First-principles data

- corundum (aluminum(III) oxide), Hf dopant on an Al site complexed with a N dopant on an O site, charge -1, spin 1/2, about C1 symmetry, nucleus: Al with 6 O at 1.85 to 2.00 Å, 3.46 Å from the atom with the most spin: r²SCAN on HSE06 geometries quadrupole coupling eQVzz/h of ²⁷Al -5.87 MHz, net spin on the atom (in its Voronoi cell) 0.004 electrons
- aluminium nitride (AlN), Ag dopant on an Al site, charge +1, spin 3/2, about C3v symmetry, nucleus: Al with 4 N at 1.87 to 1.90 Å, 3.13 Å from the atom with the most spin, mean of 3 alike: r²SCAN on HSE06 geometries quadrupole coupling eQVzz/h of ²⁷Al 4.80 MHz, net spin on the atom (in its Voronoi cell) 0.002 electrons
- ordered Hf$_{0.5}$Zr$_{0.5}$O$_{2}$ in #7, Al dopant on a Zr site complexed with a W dopant on a Hf site, polar orthorhombic phase, Hf and Zr in alternate (001) planes, charge 0, spin 1/2, about C1 symmetry, nucleus: Al with 5 O at 1.81 to 2.06 Å, part of the defect, 3.86 Å from the atom with the most spin: DD-PBE0 on HSE06 geometries quadrupole coupling eQVzz/h of ²⁷Al 6.90 MHz, net spin on the atom (in its Voronoi cell) 0.000 electrons